According to r2SCAN+rVV10, Br4CsInSn in I4mm has an in-plane (ab) hole effective mass of 0.12 m_e.